HgZn6S5Se2 (R3m, No. 160), neutral antisite selenium on the sulfur sublattice (Se_S) (site 2 of 5), 42-atom cell, chemical potentials of the pure elements by MACE-MPA-0+D3(BJ) (machine-learned potential) -> formation energy E_f 0.38 eV